At the r²SCAN level, GeRu2O6 [P-31m, No. 162] shows a theoretical energy gap of 0.00 eV.